RPBE gives C in fcc Au at the Σ = 11 symmetric tilt boundary, GB plane (113), rotation axis [1-10] (area per solute atom of 0.71 nm²) (remark: the same calculation in r2SCAN missed its lab check) a lowest segregation energy, referenced to an interstitial site in bulk Au (negative values favour segregation) of -0.43 eV.